Computed values

MgNi2In2 in P-3m1 by r2SCAN meta-GGA -> Ni 3d projected DOS at the Fermi level (states/eV per Ni atom) 0.49, In 5s projected DOS at the Fermi level (states/eV per In atom) 0.055, In 5p projected DOS at the Fermi level (states/eV per In atom) 0.36